Calculated properties

detailed balance with unit sticking on r²SCAN+rVV10//rev-vdW-DF2 predicts that CH3OH adsorbed on Ru(0001) (remark: the same calculation in rev-vdW-DF2 missed its lab check on binding energies) has a log10 of the desorption rate constant in s⁻¹ at 200 °C of 6.9, a log10 of the desorption rate constant in s⁻¹ at 300 °C of 8.5 and a log10 of the desorption rate constant in s⁻¹ at 400 °C of 9.5.
detailed balance with unit sticking on optB88-vdW//rev-vdW-DF2 gives MoOBr2 on the (321) surface of molybdenum (remark: the same calculation in rev-vdW-DF2 missed its lab check on binding energies; a pose with a barely broken bond is lower; some starts fell apart, so it may be short-lived) a log10 of the desorption rate constant in s⁻¹ at 200 °C of -47.9, a log10 of the desorption rate constant in s⁻¹ at 300 °C of -36.3 and a log10 of the desorption rate constant in s⁻¹ at 400 °C of -28.1.
detailed balance with unit sticking on rev-vdW-DF2 gives MoOBr3 adsorbed on Mo/Si-terminated tetragonal MoSi2(110) (remark: this method missed its lab check on binding energies) a log10 of the desorption rate constant in s⁻¹ at 200 °C of -32.7, a log10 of the desorption rate constant in s⁻¹ at 300 °C of -23.7 and a log10 of the desorption rate constant in s⁻¹ at 400 °C of -17.3.